First-principles data

Calculations on Ga1 Mn1 Sc2 in No. 123 with r²SCAN yield a magnetic moment of 0.74 μB per atom.

With LDA, we obtain for Mn2CuIn3 in P4/mmm a magnetic moment of 1.06 μB per atom.

With SOGGA, we obtain for N2 Ni1 O1 Sr3 in No. 123 (on the lattice of Ba3NiN2O) a magnetic moment of 0.28 μB per atom.

Calculations on Fe4Co3Pt in I4/mmm with PBEsol yield a magnetic moment of 2.04 μB per atom.

With LDA, we obtain for CrN in I4/mmm (-2% uniaxial strain along [100]) a magnetic moment of 0.00 μB per atom.

Calculations on Fe1 Zn3 Zr2 in No. 194 with SOGGA11 yield a magnetic moment of 0.19 μB per atom.

With PBEsol+SOC, we obtain for Ir1 Mn7 in No. 225 (remark: doubtful) a magnetic moment of 0.10 μB per atom.

Calculations on TiW3C2N2 in P3m1 with r²SCAN yield a magnetic moment of 0.10 μB per atom.

With TASK, we obtain for Cr1 Ni1 Pt2 in No. 119 a magnetic moment of 0.21 μB per atom.

Calculations on Au2 Co1 In1 Sn1 in No. 156 (spins ferromagnetic) with TM yield a magnetic moment of 0.25 μB per atom.

With r2SCAN+D3(BJ), we obtain for S2 Se2 V1 W1 in No. 187 a magnetic moment of 0.16 μB per atom.

With optB88-vdW, we obtain for Co1 Cu6 in No. 148 a magnetic moment of 0.19 μB per atom.